Crystal	Symmetry	Case	Theory	Result
orthorhombic Pd13Mo3	Amm2	Ni-on-Pd substitution (NiPd) (site 1 of 7), 1 in 26	r2SCAN	lattice parameter along the a axis 7.638 angstrom; b-axis length 7.887 angstrom; cell length c 7.860 angstrom; avg. dopant–NN distance (12 neighbors) 2.720 angstrom; relative variation of the volume per atom -0.801 %
orthorhombic NbHf2VO8	Cmm2	-	PBEsol	lattice parameter along the a axis 6.676 angstrom; b-axis length 6.717 angstrom; cell length c 6.210 angstrom
Si4C3Ge	Pmn21	-	r2SCAN	lattice parameter along the a axis 3.218 angstrom; b-axis length 5.764 angstrom; cell length c 10.80 angstrom
tetragonal Ru2CaBGe2	P4/mmm	-	r2SCAN	lattice parameter along the a axis 4.148 angstrom; cell length c 5.508 angstrom